## Nb2 O6 Pb1 Sr1 (P4/mmm), +2.4% biaxial strain parallel to (001)
PBE results
theoretical energy gap: 0.00 eV

## Al3 As4 Ga1 (Amm2), -2.4% biaxial strain parallel to (100)
HSE06@PBE results
theoretical energy gap: 1.65 eV
experiment: unstrained Ga0.25Al0.75As (alloy, F-43m): band gap 2.0 eV (300 K, indirect, Schottky barrier photoresponse)

## Mg1 Pb1 S1 Se1 (R3m), P = 2 GPa
PW91 results
theoretical energy gap: 1.71 eV

## Ga1 N4 Sc3 (P-43m), in the GaY3N4 lattice
PW91 results
theoretical energy gap: 1.38 eV

## O2 Ti1 (P6222), +2% biaxial strain parallel to (10-10)
PBEsol results
theoretical energy gap: 3.25 eV
experiment: unstrained O2 Ti1 (anatase, I41/amd): band gap 3.2 eV (bulk)

## GeSiO4 (Cmmm)
r2SCAN0 results
theoretical energy gap: 6.42 eV

## Bi3 In1 S3 Se3 (R3m)
PBE0 results
theoretical energy gap: 1.57 eV

## Ge5 N8 Si1 (I-4)
HSE06@PBE results
theoretical energy gap: 3.41 eV

## Hf3 S5 Te1, 2D slab
GLLB-SC results
theoretical energy gap: 0.63 eV

## O4 Si1 Ti1 (P-6m2)
r2SCAN results
theoretical energy gap: 4.27 eV

## Nb1 S2 Se2 W1, 2D slab, both in-plane lattice constants changed by +1.5%
r2SCAN+SOC results
theoretical energy gap: 0.00 eV

## Li6 P1 Sb1 Te8 (Amm2)
optB88-vdW results
theoretical energy gap: 0.00 eV

## Pt3 Se5 Te1 (Cm), +0.8% biaxial strain parallel to (010)
PBE+D3(BJ) results
theoretical energy gap: 0.00 eV

## SnSi2CGe2 (Imm2), -1.2% biaxial strain in the (001) plane
PBEsol results
theoretical energy gap: 0.00 eV

## As1 In5 P4 (I-4m2)
r2SCAN results
theoretical energy gap: 0.65 eV

## Co2 Ni1 Ru1 Si8 (Cmmm), +1% biaxial strain parallel to (001)
PBEsol results
theoretical energy gap: 0.00 eV